[transition-state theory on RPBE//r2SCAN+rVV10] OH-covered a-SiO2 with 4.1 OH sites per nm², reaction O-H* + O-Pd(acac)* → (O)2Pd* + Hacac (later ligand exchange; following O-H* + Pd(acac)2 → O-Pd(acac)* + Hacac; the grafted Pd is bonded to one O and one OH of the surface), cell area 1.45 nm² (remark: r2SCAN+rVV10 missed its lab check on barriers; may be largely strain; one patch of a glass that a learned potential made; the products lie above the transition state): log10 of the forward rate constant in s⁻¹ from the reactant state at 100 °C = -2.2, log10 of the forward rate constant in s⁻¹ from the reactant state at 200 °C = 0.9, log10 of the forward rate constant in s⁻¹ from the reactant state at 300 °C = 3.0, log10 of the forward rate constant in s⁻¹ from the reactant state at 400 °C = 4.4